Computed values

Task: estimate the r2SCAN result for the intrinsic stacking fault on (111) in InAs (F-43m) (with 2×10²⁰ free holes per cm³) (remark: not checked against measurements).
Answer: fault energy 29.4 mJ/m²

Q: What does PBEsol on r2SCAN geometries give for the stacking fault (4,3) on (0001) in SiC (P63mc) (6H polytype, Zhdanov numbers counted towards the Si face) (remark: not checked against measurements)?
A: The fault energy is 4.2 mJ/m².

Task: estimate the PBEsol on r2SCAN geometries result for the (111) coherent twin boundary in AlAs (F-43m, No. 216) (a rotation twin, with 10×10²⁰ free electrons per cm³) (remark: not checked against measurements).
Answer: fault energy 24.7 mJ/m²

Task: estimate the LDA on r2SCAN geometries result for the (110) antiphase boundary in GaP (F-43m, No. 216) (after sliding sideways from the ideal structure, under 3% tensile strain along the plane's normal, counting the work against that constant stress) (remark: not checked against measurements).
Answer: fault energy 492 mJ/m²